Calculated properties

Q: What does r²SCAN on HSE06 geometries give for the Ta_Al defect in α-Al₂O₃ [#167] (charge 0, spin 1, about C3 symmetry, nucleus: O with 3 Al at 1.81 to 1.97 Å and 1 Ta at 2.05 Å, 2.05 Å from the atom with the most spin, mean of 3 alike) (remark: in a test radical the isotropic part was over 25% off the all-electron value)?
A: The a_iso(¹⁷O) is -2.69 MHz and the A_dip(¹⁷O) (A∥ = A_iso + 2A_dip) is 2.23 MHz.

Q: What does r2SCAN give for a Ga atom (bonded to 4 O; 3.27 Å from the defect) at an O vacancy with one H 2.2 Å away (charge -1; as H on metal; the missing O was bonded to 3 Ga; the metals nearest to the vacant site are Ga at 1.6 Å, Ga at 1.6 Å, Ga at 2.5 Å, Ga at 3.2 Å and Ga at 3.3 Å) in amorphous indium gallium zinc oxide with an atomic ratio of In:Ga:Zn = 1:3:2 (remark: not checked against measurements; a learned potential made the glass; metals trap two of the electrons, and in HSE06 such forms are almost never as stable as charge +1; without the cell's charged background, about 0.2 eV higher per unit of positive charge; with the core hole its sign may differ)?
A: The ΔE_B(Ga 1s, initial state) with respect to the pristine-film Ga average is 0.29 eV and the change in the atom's initial-state Ga 1s binding energy on introducing the defect is 0.04 eV.

Task: estimate the BEEF-vdW on rev-vdW-DF2 geometries result for an ordered monolayer of the thiol C10H5F17S (R-SH → RS* + H*, R = 1H,1H,2H,2H-perfluorodecyl, H* on a surface anion) on bare GaN(10-10) surface (remark: not checked against measurements; a small difference, which magnifies errors).
Answer: differential reaction energy per molecule from 2.03 to 2.43 molecules/nm² (negative = favorable) -3.9 eV and differential reaction energy per molecule from 2.43 to 3.04 molecules/nm² (negative = favorable) -3.5 eV

Q: What does r2SCAN give for B on C's site next to a vacancy of Si in 4H-SiC [P63mc] (on the hexagonal site of Si and the quasi-cubic site of C, net spin 0 μB at charge +3 and 1 μB at charge +2) (remark: it has rearranged away from the named sites; the spin is unsure; may be a broken-symmetry spin state; one charge is never the lowest (negative U); such barriers missed their lab check, and real ones can be far lower)?
A: The E_b,p (classical, CC diagram, q = +2 before capture) is 0.00 eV and the E_b (Marcus), hole capture, q = +2 is 0.00 eV.

Q: What does r2SCAN give for an O atom (bonded to 1 In and 3 Zn; 3.23 Å from the defect) at an O vacancy (charge +2; the missing O was bonded to 1 In and 3 Zn; nearest metals Zn at 1.9 Å, Zn at 2.3 Å, In at 2.3 Å, Zn at 2.6 Å and Zn at 2.9 Å) in amorphous In-Zn-O with In:Zn = 1:2 (remark: such values missed their lab check; a learned potential made the glass)?
A: The NQCC C_Q for ¹⁷O is 3.50 MHz and the η (EFG) is 0.54.

Task: estimate the ωB97M-V//ωB97X-D3(BJ) result for the gas-phase oxidative addition Pt(CH3)2(CO)2 + HBr → PtH(CH3)2Br(CO)2 (remark: this method missed its lab check on activation energies).
Answer: enthalpy barrier at 298 K with respect to the free reactants on the singlet potential energy surface 107.4 kJ mol⁻¹

Q: What does CCSD(T) with measured sublimation enthalpies and rev-vdW-DF2's formation energy of the solid give for the reaction of gaseous W(CO)₆ with 2 SiH₃CH₃(g) to give solid WSi₂, 6 CO(g), 2 H₂(g) and 2 CH₄(g)?
A: The ΔH_r at 298 K is 0.82 eV.

Task: estimate the DD-r²SCAN result for the Ag_In defect in bixbyite In₂O₃ [#206] (most stable geometry for each charge state) (remark: the supercell may bias an open shell's anisotropy; not checked against measurements).
Answer: min. slope of formation energy vs. (001) biaxial tensile strain across orientational variants of the defect, q = -1, E_F = VBM -63 meV/%, maximum dE_f/dε over defect orientations for biaxial tensile strain in the (001) plane, q = -1, E_F at the VBM -24 meV/%, strain sensitivity of the defect formation energy under [110] uniaxial tensile stress, signed minimum over orientations (q = -1, Fermi level at VBM) -29 meV/% and max. dE_f/dε over orientations (uniaxial stress ∥ [110], tensile ε > 0, q = -1, E_F = E_VBM) 13 meV/%

Task: estimate the r²SCAN on r²SCAN+rVV10 geometries result for a vacuum-separated Hf₀.₅Zr₀.₅O₂ (111) slab containing 6 cation layers and constructed from the monoclinic structure (space group P21/c) (Hf and Zr in alternate planes, bare, doped with 1 La for Hf and 1 interstitial H per 49 Å² cell, dopants in the middle layers) (remark: not checked against measurements).
Answer: dopant formation energy with H₂O and hexagonal La₂O₃ as sources and monoclinic HfO₂ as sink 0.906 eV per La and vacuum-level step change abs(ΔE_vac(doped) − ΔE_vac(undoped)) 0.06 eV

Q: What does ωB97X-D3(BJ) give for the gas-phase ligand exchange WOF4 + Al(N(CH3)2)3 → WO(N(CH3)2)F3 + Al(N(CH3)2)2F?
A: The molar reaction entropy Δ_rS at T = 298 K and p = 1 bar is 33.5 J/(mol K) and the ΣZPE(products) − ΣZPE(reactants) is 0.1 kJ mol⁻¹.

Task: estimate the r²SCAN+rVV10 result for the reaction Zr* + 4 F* + 4 HI(g) → Zr vacancy + ZrI4(g) + 4 HF(g) at a top Zr atom (originally bonded to 6 F; already out on the surface, 6.4 Å from its lattice site) on fluorinated monoclinic ZrO2(-111), with 18.0 F per nm² (in a rebuilt form of the surface, 1.33 nm² cell) (remark: this method missed its lab check on which materials etch; the surface has many rebuilt forms, and lower ones may exist; the surface is metastable, as it has a lower form).
Answer: overall reaction energy per removed atom 3.67 eV

Task: estimate the RPBE result for Mo diffusion along the Ir(111)/Si-terminated 3C-SiC(111) coincidence interface (4:3 heterointerface supercell, azimuthal angle 30°, misfit strain of 1.9% and 1.9% accommodated in SiC) (remark: the same calculation in r2SCAN missed its lab check; an idealized interface).
Answer: E_seg relative to the most stable bulk Ir site (negative = bound) -0.05 eV